{"compound": "monoclinic WMo₃O₁₂", "space_group": "Pm", "method": "DFT-PBE", "hole mass (harmonic mean over directions) [m_e]": 1.752}
{"compound": "SnGe3HfSiN8", "space_group": "Pm", "system": "+1.5% uniaxial strain along [100]", "method": "DFT (LDA)", "remark": "doubtful: the differences between the cells may be largely numerical noise or rounding", "hole mass (harmonic mean over directions) [m_e]": 1.549}
{"compound": "tetragonal BaSrHf₂O₆", "space_group": "P4/mmm", "method": "DFT-PBE", "remark": "doubtful", "hole mass (harmonic mean over directions) [m_e]": 1.270}
{"compound": "Ba2ScTaO6", "space_group": "Pmm2", "system": "-3% biaxial strain in the (010) plane", "method": "DFT-PBE", "hole mass (harmonic mean over directions) [m_e]": 1.580}
{"compound": "orthorhombic Na₃LiZn₂S₄", "space_group": "Imm2", "system": "+1.6% uniaxial strain along [100]", "method": "DFT-PBEsol", "remark": "doubtful", "hole mass (harmonic mean over directions) [m_e]": 0.561}
{"compound": "rhombohedral GaAlO₃", "space_group": "R3c", "system": "+1% biaxial strain in the (0001) plane, other dimensions held", "method": "DFT-PBE", "hole mass (harmonic mean over directions) [m_e]": 1.583}
{"compound": "tetragonal MgSn₅O₆", "space_group": "P4mm", "method": "PBE+D3", "hole mass (harmonic mean over directions) [m_e]": 1.295}
{"compound": "trigonal Al₂AsSb", "space_group": "P3m1", "method": "RPBE", "remark": "doubtful: the gap is so narrow that the bands may be inverted", "hole mass (harmonic mean over directions) [m_e]": 0.202}
{"compound": "KSrCl3", "space_group": "P4/mbm", "method": "DFT-r2SCAN", "remark": "doubtful", "hole mass (harmonic mean over directions) [m_e]": 2.019}
{"compound": "monoclinic Zn₄SnSiO₈", "space_group": "C2/m", "system": "on the lattice of Cd4SnSiO8", "method": "PW91", "remark": "doubtful", "hole mass (harmonic mean over directions) [m_e]": 1.778}
{"compound": "orthorhombic Ag₅PS₄Cl₂", "space_group": "Amm2", "system": "+1.6% biaxial strain in the (010) plane", "method": "GLLB-SC", "hole mass (harmonic mean over directions) [m_e]": 1.317}
{"compound": "monoclinic GaAl₃N₄", "space_group": "Pm", "system": "+2% biaxial strain in the (010) plane", "method": "DFT-PBEsol", "hole mass (harmonic mean over directions) [m_e]": 0.646, "energy relative to the unstrained cell [meV/atom]": 10.56, "mean in-plane stress, positive in tension [GPa]": 7.828}
{"compound": "β-NaS", "system": "+3% biaxial strain in the (0001) plane", "method": "DFT-PBE", "remark": "doubtful", "hole mass (harmonic mean over directions) [m_e]": 1.046}
{"compound": "LaY2ScO6", "space_group": "P3m1", "method": "WC", "remark": "doubtful", "hole mass (harmonic mean over directions) [m_e]": 1.341}
{"compound": "hexagonal CdZnS₂", "space_group": "P6₃mc", "system": "-1% biaxial strain in the (10-10) plane", "method": "DFT (LDA)", "hole mass (harmonic mean over directions) [m_e]": 0.397, "energy relative to the unstrained cell [meV/atom]": 1.466, "mean in-plane stress, positive in tension [GPa]": -1.099}
{"compound": "tetragonal K₂NaCl₃", "space_group": "I4/mmm", "system": "-1% biaxial strain in the (001) plane", "method": "vdW-DF-cx", "hole mass (harmonic mean over directions) [m_e]": 1.828, "energy relative to the unstrained cell [meV/atom]": 0.901, "mean in-plane stress, positive in tension [GPa]": -0.530}